SevenNet-l3i5 (machine-learned potential) predicts that IrRuSrSe6 (space group P312) has a C44 of 12.83 GPa, a νH of 0.403, a longitudinal sound velocity vl (polycrystalline) of 3.427 km/s, a polycrystalline transverse sound velocity of 1.383 km/s and a Debye temperature derived from elastic moduli of 161.1 K.
PET-OMat-S (machine-learned potential) predicts that Ti4CrC4 (space group I4/m) has a C44 of 98.77 GPa, a νH of 0.245, a longitudinal sound velocity vl (polycrystalline) of 8.642 km/s, a polycrystalline transverse sound velocity of 5.019 km/s and a Debye temperature derived from elastic moduli of 747.6 K.
PET-OMat-S (machine-learned potential) predicts that NiSc2La (space group P4/mmm) has a C44 of 27.24 GPa, a νH of 0.294, a longitudinal sound velocity vl (polycrystalline) of 3.962 km/s, a polycrystalline transverse sound velocity of 2.139 km/s and a Debye temperature derived from elastic moduli of 250.1 K.
PBEsol predicts that SnPt2Sc (space group I4/mmm) has a C44 of 60.03 GPa, an orientationally averaged unscreened plasma frequency of 5.570 eV, a basal-plane Drude plasma energy ħω_p of 5.335 eV, a ħω_p,c of 6.012 eV, a (ρλ)_avg over directions of 10.74 10⁻¹⁶ Ω m² and a ρλ figure of merit for basal-plane transport of 11.39 10⁻¹⁶ Ω m².
Stillinger-Weber (force field) predicts that Zn2Hg2CdTe5 (space group I-4m2) has a C44 of 19.44 GPa, a νH of 0.332, a longitudinal sound velocity vl (polycrystalline) of 3.216 km/s, a polycrystalline transverse sound velocity of 1.612 km/s and a Debye temperature derived from elastic moduli of 170.4 K.
PET-MAD-S 1.6 (machine-learned potential) gives AgKTe (space group P-6m2) a C44 of 8.75 GPa, a νH of 0.269, a longitudinal sound velocity vl (polycrystalline) of 3.166 km/s, a polycrystalline transverse sound velocity of 1.780 km/s and a Debye temperature derived from elastic moduli of 184.7 K.
PBEsol predicts that CuMoNbTi (space group F-43m) has a C44 of 70.14 GPa, a νH of 0.373, a longitudinal sound velocity vl (polycrystalline) of 5.557 km/s, a polycrystalline transverse sound velocity of 2.499 km/s and a Debye temperature derived from elastic moduli of 338.9 K.
MACE-MPA-0 (machine-learned potential) predicts that CeTeH (space group P63/mmc) has a C44 of 53.64 GPa, a νH of 0.183, a longitudinal sound velocity vl (polycrystalline) of 4.099 km/s, a polycrystalline transverse sound velocity of 2.553 km/s and a Debye temperature derived from elastic moduli of 302.3 K.
MACE-MPA-0 (machine-learned potential) gives CaZn2Al2 (space group P4/mmm) a C44 of 42.37 GPa, a νH of 0.248, a longitudinal sound velocity vl (polycrystalline) of 5.226 km/s, a polycrystalline transverse sound velocity of 3.026 km/s and a Debye temperature derived from elastic moduli of 372.1 K.
LDA predicts that BaGa2Te4 (space group P4/nbm) has a C44 of 14.88 GPa, a highest Gamma-point phonon wavenumber of the calculated cell of 233.2 cm⁻¹, a νH of 0.270, a longitudinal sound velocity vl (polycrystalline) of 2.889 km/s, a polycrystalline transverse sound velocity of 1.622 km/s and a Debye temperature derived from elastic moduli of 168.5 K.
PET-OMat-S (machine-learned potential) gives GaLiCs2Cl6 (space group P-3m1) a C44 of 2.26 GPa, a νH of 0.299, a longitudinal sound velocity vl (polycrystalline) of 2.417 km/s, a polycrystalline transverse sound velocity of 1.293 km/s and a Debye temperature derived from elastic moduli of 139.3 K.
MACE-MPA-0 (machine-learned potential) gives Ni2AlSi2 (space group P-3m1) a C44 of 51.68 GPa, a νH of 0.319, a longitudinal sound velocity vl (polycrystalline) of 6.688 km/s, a polycrystalline transverse sound velocity of 3.451 km/s and a Debye temperature derived from elastic moduli of 493.2 K.
Stillinger-Weber (force field) gives ZnHg4Se2Te3 (space group R3m) a C44 of 15.76 GPa, a νH of 0.345, a longitudinal sound velocity vl (polycrystalline) of 3.003 km/s, a polycrystalline transverse sound velocity of 1.460 km/s and a Debye temperature derived from elastic moduli of 157.0 K.
PET-MAD-S 1.6 (machine-learned potential) predicts that Au2CaSi (space group R-3m) has a C44 of 27.46 GPa, a νH of 0.316, a longitudinal sound velocity vl (polycrystalline) of 3.418 km/s, a polycrystalline transverse sound velocity of 1.774 km/s and a Debye temperature derived from elastic moduli of 214.4 K.
MACE-MPA-0 (machine-learned potential) gives GaInBP3 (space group P3m1) a C44 of 32.39 GPa, a νH of 0.312, a calculated Vickers hardness (empirical relation) of 4.983 GPa, a longitudinal sound velocity vl (polycrystalline) of 5.426 km/s, a polycrystalline transverse sound velocity of 2.833 km/s and a Debye temperature derived from elastic moduli of 351.2 K.
PBEsol predicts that tetragonal SiS2 (space group I-42d) has a C44 of 32.52 GPa, a νH of 0.212, a longitudinal sound velocity vl (polycrystalline) of 4.743 km/s, a polycrystalline transverse sound velocity of 2.867 km/s and a Debye temperature derived from elastic moduli of 338.5 K.
GFN1-xTB (tight binding) gives Al2Ga3InP6 (space group P3m1) a C44 of 28.62 GPa, a νH of 0.289, a calculated Vickers hardness (empirical relation) of 5.243 GPa, a longitudinal sound velocity vl (polycrystalline) of 5.823 km/s, a polycrystalline transverse sound velocity of 3.172 km/s and a Debye temperature derived from elastic moduli of 372.6 K.
PBEsol gives ZnAlSbS (space group R3m) a C44 of 25.95 GPa, a νH of 0.289, a longitudinal sound velocity vl (polycrystalline) of 4.732 km/s, a polycrystalline transverse sound velocity of 2.577 km/s and a Debye temperature derived from elastic moduli of 296.0 K.
r2SCAN gives V4RhAu3 (space group I4/mmm) a C44 of 130.6 GPa, a νH of 0.295, a longitudinal sound velocity vl (polycrystalline) of 5.234 km/s, a polycrystalline transverse sound velocity of 2.820 km/s and a Debye temperature derived from elastic moduli of 383.1 K.
PBEsol gives Al2RhTi (space group P4mm) a C44 of 112.7 GPa.
PET-MAD-S 1.6 (machine-learned potential) predicts that AlZnBaSi2 (space group I-4m2) has a C44 of 53.05 GPa, a νH of 0.255, a longitudinal sound velocity vl (polycrystalline) of 4.957 km/s, a polycrystalline transverse sound velocity of 2.842 km/s and a Debye temperature derived from elastic moduli of 341.7 K.
SevenNet-l3i5+D3(BJ) (machine-learned potential) gives TiP2O6F2 (space group P-3) a C44 of 18.42 GPa and a νH of 0.143.
HSE06 gives GaCuCa2 (space group Fm-3m) a C44 of 34.67 GPa, a νH of 0.255, a longitudinal sound velocity vl (polycrystalline) of 4.301 km/s, a polycrystalline transverse sound velocity of 2.467 km/s and a Debye temperature derived from elastic moduli of 282.0 K.
SevenNet-l3i5 (machine-learned potential) gives Au2In2BiSb (space group R3m) a C44 of 4.58 GPa, a νH of 0.464, a longitudinal sound velocity vl (polycrystalline) of 2.743 km/s, a polycrystalline transverse sound velocity of 0.713 km/s and a Debye temperature derived from elastic moduli of 81.06 K.